First-principles data

(1 0 0) PtPdGe₂ surface in Pmn2₁, 7.4-Å-thick slab / GGA-PBE / work function 4.6 eV
(10-10) TiVC₂ surface in R-3m, 5.2-Å-thick slab / GGA-PBE / work function 4.1 eV